formula; system; method; remark; out-of-plane IR intensity per cell [km/mol]
α-cristobalite SiO2(101) slab bearing 4.9 single silanols (≡Si-OH) per square nanometer of surface; "band of the bend of OH bonded to Ta (mixed with the torsion of OH bonded to Ta; Ta-O stretch of OH bonded to Ta; the highest in wavenumber of 3 such; one mode per cell) at the reacting site before the step Ta-O-H* + HfCl4 → Ta-O-HfCl3* + HCl (earlier: TaCl5 binds at O-H and loses Cl as HCl, then H2O replaces the grafted group's Cl with OH, releasing HCl (four times)), 1.6 nm² cell"; rev-vdW-DF2; not checked against measurements; 0.1